- tetragonal TiNbMo6 in P4/mmm, W substitutional on Mo (site 2 of 3), 1 in 24: PBEsol substitution energy -0.1 eV
- monoclinic BeP2 in C2/c, Te substitutional on P (site 1 of 5), 1 in 16: MACE-MPA-0 (machine-learned potential) substitution energy 1.3 eV
- BiSbAs2 in Pm, Ge substituting for As (next to 2 Bi and 4 Sb), 1 in 16: r2SCAN+SOC (remark: doubtful: it includes the strain energy of another functional's geometry) substitution energy 0.4 eV
- rhombohedral NiCr2TiO6 in R3, Zr substitutional on Ti, 1 in 4: r2SCAN+rVV10 substitution energy -0.3 eV
- Ba2ZnO3 in C2/c, P substituting for O (site 3 of 4), 1 in 12: MACE-MPA-0 (machine-learned potential) substitution energy 4.3 eV
- 4H(b)-TaSe2, Ga substitutional on Ta (site 2 of 2), 1 in 12: HSE06 (remark: doubtful: it includes the strain energy of another functional's geometry) substitution energy 3.3 eV
- ilmenite CdSnO3, Ta substitutional on Cd, 1 in 8: PBEsol substitution energy -1.8 eV
- trigonal RuAgF6 in P-31c, Co substitutional on Ru, 1 in 6: optB88-vdW (remark: doubtful: it includes the strain energy of another functional's geometry) substitution energy 1.0 eV
- ThSi2-type YSi2, Ti substitutional on Y, 1 in 10: PET-OMat-S (machine-learned potential) substitution energy 1.8 eV
- rhombohedral Sc6AlN7 in R-3, P substitutional on N (next to 6 Sc), 1 in 14: r2SCAN+D3(BJ) substitution energy 4.0 eV
- monoclinic SnGe5SSe5 in Pm, Te substitutional on Se (site 5 of 5), 1 in 10: optB88-vdW (remark: doubtful: it includes the strain energy of another functional's geometry) substitution energy 0.4 eV
- monoclinic Ta3Si5C8 in Pm, In substitutional on Si (site 3 of 5), 1 in 10: PET-MAD-S 1.6 (machine-learned potential) substitution energy 1.8 eV
- auricupride (AuCu3), Co substitutional on Cu, 1 in 24: HSE06 substitution energy 0.0 eV
- monoclinic AgFeZr2F11 in C2/m, Hf substitutional on Zr, 1 in 4: mBEEF (remark: doubtful: it includes the strain energy of another functional's geometry) substitution energy -0.2 eV
- monoclinic La6SbBi5 in C2/m, As substitutional on Bi (site 1 of 3), 1 in 15: PET-MAD-S 1.6 (machine-learned potential) substitution energy -0.8 eV
- trigonal MgHg2Te3 in P3m1, P substitutional on Te (site 3 of 6), 1 in 18: r2SCAN+D3(BJ) substitution energy 1.3 eV